Ir8Ni3 [C2/m], at 5 GPa / r2SCAN / lattice parameter a 8.409 angstrom / lattice parameter b 3.720 angstrom / cell parameter along the c axis 9.576 angstrom / mass density 19.64 g/cm^3 / average nearest-neighbor distance 2.628 angstrom / minimum first-shell distance around Ir 2.618 angstrom
cubic NbCu7 [Fm-3m, No. 225] / r2SCAN / mean atomic volume 12.6 Å³/atom
CsRb3Cd4O2Se4 [P1] / HSE06 / calculated bandgap 2.42 eV
GaAlSb2 [P-4m2], P-4m2 order with 67% unlike pairs / HSE06 / energy relative to the P-4m2 ordering with 22% unlike pairs 1.879 meV/atom